Simulation summary

At the M11-L level, Ti$_{2}$NbV$_{2}$Fe (C2/m) (-4.5% (100) biaxial strain) shows an electronic density of states near the Fermi level (within about 0.2 eV) of 0.843 states/eV per atom.
At the LAK level, Pd2Al (Cmc21) shows an electronic density of states near the Fermi level (within about 0.2 eV) of 0.290 states/eV per atom.
At the DFT (PBEsol) level, Pb$_{4}$SiGe$_{3}$ (P3m1) shows an electronic density of states near the Fermi level (within about 0.2 eV) of 0.193 states/eV per atom, a Hill shear modulus of 19.09 GPa, an E$_{Hill}$ of 49.87 GPa, an elastic stiffness c11 of 70.64 GPa, an elastic stiffness c12 of 30.96 GPa and an elastic stiffness c13 of 25.67 GPa.
According to WC, LaYAl$_{2}$In$_{2}$ (P$\bar{3}$m1) has an electronic density of states near the Fermi level (within about 0.2 eV) of 0.509 states/eV per atom.
According to DFT (PBEsol), Ti$_{2}$HfC$_{3}$ (Immm) has an electronic density of states near the Fermi level (within about 0.2 eV) of 0.150 states/eV per atom, a Hill shear modulus of 182.3 GPa, an E$_{Hill}$ of 442.3 GPa, a direction-averaged ω$_{p}$ of 3.434 eV, an orientation-averaged ρλ product of 26.34 10⁻¹⁶ Ω m² and a VRH Poisson's ratio of 0.213.
At the r²SCAN+rVV10 level, NbNi3Al4 (Pm) shows an electronic density of states near the Fermi level (within about 0.2 eV) of 0.676 states/eV per atom.
At the hybrid DFT (HSE06) level, MgAu$_{2}$Al (Fm$\bar{3}$m) shows an electronic density of states near the Fermi level (within about 0.2 eV) of 0.219 states/eV per atom and an average v$_{F}$ of 15.20 10⁵ m/s.
At the OFR2 level, Zr$_{2}$PdAuCu$_{2}$In$_{2}$ (P$\bar{4}$m2) shows an electronic density of states near the Fermi level (within about 0.2 eV) of 0.220 states/eV per atom.
According to DFT-LDA, Mg$_{2}$Y$_{2}$HgAu$_{3}$ (I4mm) has an electronic density of states near the Fermi level (within about 0.2 eV) of 0.530 states/eV per atom.
At the hybrid DFT (HSE06) level, Hf$_{2}$ZrIn$_{3}$ (Cmmm) shows an electronic density of states near the Fermi level (within about 0.2 eV) of 0.483 states/eV per atom, a Hill shear modulus of 63.29 GPa, an E$_{Hill}$ of 157.8 GPa, a VRH Poisson's ratio of 0.247, a v$_{L}$ (polycrystal) of 4.307 km s⁻¹ and a transverse acoustic velocity v$_{T}$ in polycrystalline form of 2.497 km s⁻¹.
At the vdW-DF-cx level, Au$_{3}$Ag (Pmm2) shows an electronic density of states near the Fermi level (within about 0.2 eV) of 0.335 states/eV per atom and an average v$_{F}$ of 10.12 10⁵ m/s.
According to hybrid DFT (HSE06), ScZn$_{3}$ (Pm$\bar{3}$m) has an electronic density of states near the Fermi level (within about 0.2 eV) of 0.669 states/eV per atom and an average v$_{F}$ of 5.742 10⁵ m/s.